Calculated properties

compound	symmetry	theory	result
orthorhombic SnZn3SSe3	#25	vdW-DF3-opt2	computed smallest direct gap 1.123 eV
Ta4NbMo	Amm2	DFT (r2SCAN)	density of states within about 0.4 eV of the Fermi energy 1.124 states/eV per atom; max. Γ phonon freq. (computed cell) 208.7 cm^-1; E_mix (ref. Nb5Mo and Ta5Mo, both Cmmm) -7.344 meV atom⁻¹
tetragonal Pt5AlSn	#123	hybrid DFT (HSE06)	volume per atom 17 Å³ per atom
orthorhombic ordered Ga0.4Al0.6N	#44	DFT-PBEsol	static relative permittivity 9